When Pd6GeSi2 in P-6, no. 174 (+3% biaxial strain parallel to (0001), zero out-of-plane strain) is calculated with DFT-PBE, the energy relative to the unstrained cell is 26.02 meV/atom and the mean in-plane stress, positive in tension is 8.652 GPa.

When argutite (GeO2) is calculated with rSCAN (remark: doubtful: it includes the strain energy of another functional's geometry), the energy relative to the C2/c structure is -143.6 meV/atom.

We ran DFT-PBEsol on Sr in Im-3m, no. 229 and found that its bulk modulus is 13 GPa. Experimentally, Sr (Fm-3m) has a bulk modulus of 11.6 GPa (298 K, isothermal).

When Hg2O in Pn-3m is calculated with DFT-PBEsol, the density is 10.14 g/cm³, the mean distance to the nearest neighbour is 2.230 Å, the lattice constant a is 5.150 Å and the mean distance from the Hg site to its 2 nearest neighbours is 2.230 Å.

When Cu2GaAlO4 in P-3m1, no. 164 (+1.2% isotropic strain within the (10-10) plane) is calculated with MACE-MPA-0 (machine-learned potential), the volume is 11.0 Å³ per atom.

We ran DFT-PBEsol on 2H-Si0.5Ge0.5 (-1.2% isotropic strain within the (11-20) plane) and found that its lowest optical phonon at the zone centre (negative if imaginary) is 59.12 cm⁻¹.

When Zr2CuSe4 in Fd-3m, no. 227 (+1% biaxial strain parallel to (110), zero out-of-plane strain) is calculated with DFT-PBEsol, the mean distance to the nearest neighbour is 2.466 Å, the shortest distance from Se to its first shell of neighbours is 2.371 Å and the longest distance from Se to its first shell of neighbours is 2.371 Å.

We ran LAK on TeSe in P4/mmm, no. 123 (ε_[110] = -0.75%, uniaxial) and found that its volume is 28.6 Å³ per atom.